DD-RSH-CAM gives a P_Mo center in α-molybdenum(IV) telluride (remark: this method missed its lab check) an ε(0/+) − Ev of 0.18 eV, an Ec − ε(0/+) of 0.96 eV, an ε(-/0) − Ev of 0.63 eV and an Ec − ε(-/0) of 0.51 eV.
r²SCAN+rVV10 gives wz-AlN:In,Y with 16.7% In and 16.7% Y as percentages of all cation sites (fully relaxed, single Al32In8Y8N48 SQS) an ε11^S (static, ⊥ c) of 9.74 and an ε∥(0) for E ∥ c at fixed strain of 11.72.
r²SCAN + a Boltzmann size-effect model gives the Ca-Ag compound CaAg (Cmcm, orthorhombic) ((100) single crystal, in-plane transport perpendicular to [001], fully diffuse surface scattering (p = 0)) (remark: not checked against measurements; its bulk resistivity comes from a calculation that missed its lab check) a ρ(295 K) of a square wire, w = h = 5 nm of 48.8 μΩ cm, a ρ(295 K) of a square wire, w = h = 10 nm of 31.4 μΩ cm and a ρ(295 K) of a square wire, w = h = 20 nm of 22.2 μΩ cm.
LAK on r²SCAN geometries predicts that an In atom (bonded to 5 O; to 6 O without the defect; 2.27 Å from the defect) at an O vacancy (charge 0; the missing O was bonded to 2 In, 1 Ga and 1 Zn; nearest metals Zn at 1.5 Å, Ga at 1.6 Å, In at 2.3 Å, In at 2.6 Å and Zn at 3.8 Å) in a-InGaZnO4 (low density, 5.53 g/cc) (remark: such values missed their lab check, which had only other elements; a learned potential made the glass) has a C_Q(¹¹⁵In) of 129 MHz.
scalar-relativistic LDA gives the Mn–Ni pair (neutral atoms, isolated) (lowest electronic state found, relative to the separated-atom limit) (remark: not checked against measurements) a potential energy of interaction with the atoms 0.25 Å apart of 7561.7 eV, a potential energy of interaction with the atoms 0.3 Å apart of 4871.2 eV, a potential energy of interaction with the atoms 0.35 Å apart of 3313.0 eV, a potential energy of interaction with the atoms 0.4 Å apart of 2350.2 eV, a potential energy of interaction with the atoms 0.45 Å apart of 1626.3 eV and a potential energy of interaction with the atoms 0.5 Å apart of 1131.1 eV.
HSE06//r²SCAN+rVV10 predicts that AlN(0001), with NH2 on three in four of the top Al atoms and NH3 on the rest (remark: the slab has an unscreened polarization field; a thin slab's edges, which may be those of its other face) has an E_VBM vs. vacuum level of -5.81 eV.
PBEsol on HSE06 geometries predicts that P on Si's site next to interstitial O in beta-Si3N4 (P63/m) (charge 0, spin 1/2, about Cs symmetry, nucleus: N with 3 Si at 1.73 Å, 2.8 Å from the atom with the most spin, mean of 2 alike) has an a_iso(¹⁴N) of 0.73 MHz, a dipolar hyperfine coupling T of ¹⁴N (A∥ = A_iso + 2T) of 1.28 MHz, a ¹⁴N nuclear quadrupole coupling constant of -2.14 MHz and an atomic spin population (Voronoi partitioning) of 0.020 electrons.
r2SCAN predicts that the Σ97 (978)[11-2] symmetric tilt grain boundary in bcc W has a distance from the centre of the largest interstitial void to the nearest atomic nucleus of 2.22 Å.
LDA gives polar orthorhombic (Pca21) ZrO2 with Sn on 6.25% of the cation sites (unstressed, one Zr30Sn2O64 SQS, uniform polarization inversion, SA-type oxygen displacement across the cation planes, Pbcm structure on the path) (remark: the same calculation in r2SCAN+rVV10 missed its lab check; real films switch at far lower fields) an intrinsic switching field from the maximum slope of the energy path, forward of 14.0 MV/cm and an intrinsic switching field from the maximum slope of the energy path, backward of 13.9 MV/cm.
r²SCAN+rVV10 with HSE06 band edges gives a B_As center in arsenic(III) selenide (As2Se3) (C2/m, monoclinic) (at the 4i position with 6 Se nearest neighbours at 2.69 Å on average) (remark: unreliable, as a larger cell changes the relaxation energy greatly; this method missed its lab check on levels) an avg. phonon energy (e⁻ capture at q = -1) of 12 meV.
LDA predicts that gallium-doped Hf0.5Zr0.5O2 in the polar Pca2_1 phase, Ga on 12.5% of cation sites with compensating V_O on 3.12% of O sites ((001)-oriented film at +2% biaxial strain, single Hf14Zr14Ga4O62 special quasirandom structure) (remark: not checked against measurements; the polar phase is strongly distorted) has a calculated Eg (counting any defect levels) of 3.74 eV.
HSE06-D3(BJ)//r²SCAN+rVV10 gives the reaction WCl5 → WCl4* + Cl* on amorphous HfO2 with 6.7 OH per nm² (1.19 nm² cell) (remark: not checked against measurements; one patch of a glass that a learned potential made; other bonds change too) a reaction energy from the separated reactants to the adsorbed products of -3.94 eV.